First-principles data

[HSE06] C12H11Br2CuN3 [P21]: computed least direct gap = 2.75 eV
[r²SCAN+U+rVV10] Pb3MnBr8 [C222]: other spins edge below the valence band top = 0.07 eV, other spins edge above the conduction band bottom = 0.00 eV
[r²SCAN] YSc2GeC [P4/mmm]: band centre from the Fermi level (filled shells, Ge 4p) = -2.62 eV, electrons per atom (filled shells, C 2p) = 3.5, band centre from the Fermi level (filled shells, C 2p) = -2.93 eV
[GW (G0W0 from r²SCAN)] HgAsP [R3m]: computed least direct gap = 1.99 eV, quasiparticle weight at valence top = 0.76, quasiparticle weight at conduction bottom = 0.78, computed band gap with spin-orbit coupling = 1.04 eV, computed least direct gap with spin-orbit coupling = 1.92 eV